Calculated properties

r2SCAN+rVV10 run on K5CoSeO2 (P4/mmm) finished: maximum spin magnetic moment on a single atom = 1.754 μ_B
DFT-PBEsol run on BaHg2 (Imma) finished: average DOS within approximately ±0.4 eV of the Fermi level = 0.692 states/eV per atom
DFT-HSE06 run on CdPbSSe3Sn2 (Cm) finished: calculated energy gap = 0.62 eV
DFT-PBEsol run on CoO4Pt (I4_1md), iron dopant on a cobalt site (FeCo), on 1 of 4 sublattice sites finished: average DOS within approximately ±0.4 eV of the Fermi level = 0.608 states/eV per atom, spin polarization near the Fermi level = -3.88 %, total spin magnetic moment of the cell = 5.444 μ_B, maximum spin magnetic moment on a single atom = 1.437 μ_B
TM run on ordered In0.5Ga0.5As0.5Sb0.5 (P4mm), (110)-oriented surface, 10.8 Å slab finished: average DOS within approximately ±0.2 eV of the Fermi level = 0.280 states/eV per atom
MACE-MPA-0 (machine-learned potential) run on HfPt4Se10 (P-3m1), neutral interstitial selenium (Se_{i}), 45-atom cell, chemical potentials of the pure elements (remark: doubtful: it includes the strain energy of another functional's geometry) finished: energy of formation = 1.92 eV
rev-vdW-DF2 run on LaPtGe2 (Cmcm) finished: average DOS within approximately ±0.2 eV of the Fermi level = 0.362 states/eV per atom
DFT-HSE06 run on ordered In0.2Al0.8As0.6Sb0.4 (Cm), (010)-oriented surface, 4.2 Å slab finished: calculated energy gap = 2.27 eV